DFT results

When monoclinic PtCu2Ag3 (Cm) is calculated with BEEF-vdW (remark: doubtful: it includes the strain energy of another functional's geometry), the PtCu5–PtAg5 mixing energy (C2/m endmembers as reference) is 59.57 meV atom⁻¹.